Computed values

GaHg (space group P2₁3), using the AgHg cell parameters; PBEsol; density of states within about 0.2 eV of the Fermi level 0.411 states/eV per atom
NbAsBr (space group P3m1), on the lattice of NbPBr; rev-vdW-DF2; density of states within about 0.2 eV of the Fermi level 0.759 states/eV per atom